First-principles data

When VNi₂Ga [P4/mmm, No. 123] is calculated with DFT-r2SCAN, the formation enthalpy is -0.3 eV atom⁻¹.
When AuIn [P21/m] is calculated with DFT-r2SCAN (remark: doubtful: it includes the strain energy of another functional's geometry), the formation enthalpy is -0.3 eV atom⁻¹. Measurements on AuIn (phase not stated) find a formation enthalpy of -10.8 kcal/mol, or -0.234 eV/atom (298.15 K).
When YHfPt6 [P4/mmm] is calculated with MACE-MPA-0 (machine-learned potential), the formation enthalpy is -1.1 eV atom⁻¹.
When TaB₁₂ [Fm-3m, No. 225] is calculated with PET-OMat-S (machine-learned potential), the formation enthalpy is 0.0 eV atom⁻¹.
We ran AM05 on Sc3Zr3VBi2 [P-62m] (remark: doubtful: it includes the strain energy of another functional's geometry) and found that its formation enthalpy is -0.2 eV atom⁻¹.
When Zn₃In₃Si₂TaO₁₄ [P321, No. 150] is calculated with DFT-r2SCAN, the formation enthalpy is -2.2 eV atom⁻¹.
We ran optPBE-vdW on NpAl₃ [Pm-3m, No. 221] and found that its formation enthalpy is -0.2 eV atom⁻¹.
We ran SevenNet-0 (machine-learned potential) on Eu₄MgZn₃Ge₄ [Imm2, No. 44] and found that its formation enthalpy is -0.6 eV atom⁻¹.
When Fe3PtSi4 [R3] is calculated with LAK (remark: doubtful: it includes the strain energy of another functional's geometry), the formation enthalpy is -0.1 eV atom⁻¹.
We ran DFT-HSE06 on Zn₄S₂SeTe [Ama2, No. 40] and found that its formation enthalpy is -0.8 eV atom⁻¹.
We ran PET-OMat-S (machine-learned potential) on Mn₆S₃SeTe₂ [Cm, No. 8] and found that its formation enthalpy is -0.3 eV atom⁻¹.
We ran r2SCAN+rVV10 on Bi2SnGeSb2Te8 [Pm] and found that its formation enthalpy is -0.2 eV atom⁻¹.